Formula; Space group; Functional; Remark; Result
tetragonal lithium barium platinum oxide (LiBa2PtO6); I4/mmm; r2SCAN; -; "lattice parameter a 5.720 Å; lattice parameter c 8.092 Å; theoretical density 7.184 g/cc; mean nearest-neighbour distance 2.138 Å"
orthorhombic MnPdPtNi intermetallic; Pmmm; vdW-DF2; doubtful: it includes the strain energy of another functional's geometry; formation energy per atom -0.11 eV per atom